Computed values

Task: estimate the vdW-DF2 result for atomic N/ZrN(100), clean surface (areal density of adsorbates: 0.73 nm⁻²).
Answer: closest bonding distance of adsorbate N to surface Zr 2.03 Å